With r²SCAN + spin-orbit coupling, we obtain for Nb2VFe in P4/mmm an orbital magnetic moment of iron with spins along c of 0.034 μB and a m$_{orb}$(Fe) for M ∥ a of 0.033 μB.

With r²SCAN + spin-orbit coupling, we obtain for Ti$_4$CrCo$_{10}$Ge$_5$ in #166 an orbital magnetic moment of chromium with spins along c of -0.009 μB and a m$_{orb}$(Cr) for M ∥ a of -0.006 μB.